* clean Si(100)-p(2×2) surface with asymmetric dimers, Si atom (bonded to 2 H and 2 I) of intact adsorbed SiH2I2, adsorption density 0.85 nm⁻²: r²SCAN ΔSCF on r²SCAN+rVV10 geometries (remark: not checked against measurements; at best metastable, as a reacted form is lower) initial-state part of the Si 2p3/2 shift (relative to Si bonded to 2 H and 2 I in gaseous SiH2I2) 0.87 eV
* reaction Ru(CH2CHCH2)2(cod)(g) + 5/3 chd(g) → Ru(s) + 5/3 cyclo[CH2CH2CH2CH2CHCH](g) + 14/3 CH2CCH2(g), chd: 1,3-cyclohexadiene, cod: 1,5-cyclooctadiene: rev-vdW-DF2 (remark: this method missed its lab check, putting depositions too far uphill) electronic reaction energy 5.16 eV, reaction free energy with each gas at 1 bar (200 °C) 1.22 eV, reaction free energy with each gas at 1 bar (300 °C) 0.50 eV, reaction free energy with each gas at 1 bar (400 °C) -0.22 eV
* gas-phase reaction [BH2Br]2 → 2 BH2Br: r²SCAN-D4//PBE0-D3(BJ) (remark: not checked against measurements) dissociation enthalpy at 298 K 109.0 kJ/mol
* monoclinic gallium oxide, As_O, charge +2, spin 1/2, on the O site with 3 Ga at a mean 1.91 Å, about C1 symmetry, nucleus: As with 1 O at 1.83 Å and 2 Ga at 2.31 to 2.48 Å, part of the defect and with the most spin: DD-PBE0 on HSE06 geometries (remark: this charge is never the stable one) quadrupole coupling eQVzz/h of ⁷⁵As -342 MHz, net spin on the atom (in its Voronoi cell) 0.565 electrons